Calculated properties

| Compound | Case | Theory | Remark | Result |
|---|---|---|---|---|
| silicon-doped Hf0.5Zr0.5O2 in the polar Pca2_1 phase, Si on 6.25% of cation sites | stress-free, one quasi-random Hf15Zr15Si2O64 cell, single domain, axis 1 the long one and 3 along the polarization as counted from fluorite | r2SCAN+rVV10 | not checked against measurements | d33,f of a substrate-clamped film along the c axis -4.98 pm/V |
| amorphous SiO2 with 4.1 OH per nm² | reaction O-H* + HfCpCl3 → O-Hf(C5H5)Cl2* + HCl (HfCpCl3 = trichloro(cyclopentadienyl)hafnium) at a full inhibitor layer of acetic acid (bound by AcOH + OH* → C2H3O2* + H2O; 3.4 per nm²), less one molecule per cell,, 1.45 nm² cell | r2SCAN+rVV10 | one patch of a glass that a learned potential made; the slab has a lower form | Bader atomic charge of the O atom taking part in the reaction, at the transition state -1.53 e; Bader atomic charge of the H atom taking part in the reaction, at the transition state 0.37 e; Bader atomic charge of the Hf atom taking part in the reaction, at the transition state 2.48 e; Bader atomic charge of the Cl atom taking part in the reaction, at the transition state -0.36 e |
| [Cu(NH3)3(H2O)]⁺(aq) | tetrahedral, singlet | ωB97M-V/SMD//B3LYP-D4 with 12 explicit outer waters | - | combined IAO charge of all outer-sphere H2O molecules 0.09 e |
| isolated neutral H–Mn atom pair | lowest electronic state found, relative to the separate atoms | scalar-relativistic ωB97M-V | not checked against measurements | interatomic potential at 1.2 Å -0.023 eV; interatomic potential at 1.3 Å -0.839 eV |
| SiO2 on the {0001} faces of 4H-SiC | Si atom (bonded to 2 O at 1.63 to 1.64 Å and 1 C at 1.91 Å; 1.8 Å from the defect's centre; 1.2 Å into the amorphous SiO2 from the interface at the C face (000-1) of 4H-SiC) at an O vacancy (charge -1; spin moment 1 μB; 1.7 Å into the amorphous SiO2 from the interface at the C face (000-1) of 4H-SiC) in a stack | HSE06 ΔSCF | atoms' shifts narrowly missed their lab check; one small model of the interface; the mean of any spin-split line; includes a move of the unpaired electrons, which photoemission may not show; the frozen core made Si's shifts 12% too large in test molecules; includes this model's interface dipole | Si 2p core-level shift relative to the mean binding energy inside defect-free 4H-SiC -0.53 eV |
| N occupying the oxygen site in amorphous 4:1:1 In-Ga-Zn oxide | at an O site originally bonded to Ga at 1.98 Å, In at 2.11 Å, In at 2.23 Å, In at 2.43 Å | DD-PBE0 | a learned potential made the glass; not checked against measurements, and a related check on crystals missed; one site in one model | (-/+) CTL below the CBM 0.95 eV; (-/+) CTL above the VBM 2.17 eV |
| InGaZnO4 in a low-density amorphous state at 5.53 g/cm³ | Zn atom (bonded to 3 O; to 4 O without the defect; 2.70 Å from the defect) at an O vacancy holding one H (charge +1; as H on metal; the missing O was bonded to 2 In and 1 Zn; nearest metals In at 2.1 Å, In at 2.1 Å, Zn at 2.7 Å, Zn at 3.6 Å and Zn at 3.6 Å) | LAK on r2SCAN geometries | such values missed their lab check; a learned potential made the glass | ⁶⁷Zn quadrupole coupling C_Q (eQV_zz/h) 55.5 MHz |
| bare Mo(110) | reaction Mo(cht)(CO)3 → Mo(cht)(CO)2* + CO* (Mo(cht)(CO)3 = tricarbonyl(cycloheptatriene)molybdenum) at a full inhibitor layer of acetylacetone (enol) (bound by Hacac → C5H7O2* + ½ H2; 3.3 per nm²), 1.54 nm² cell | rev-vdW-DF2//r2SCAN+rVV10 | not checked against measurements; from a constrained structure, not a true saddle | ΔE‡ relative to the separated reactants 3.32 eV; energy barrier with respect to the adsorbed state 3.90 eV; transition-state energy difference between the inhibited and uninhibited surfaces (inhibited − uninhibited, each at its best site) 8.26 eV |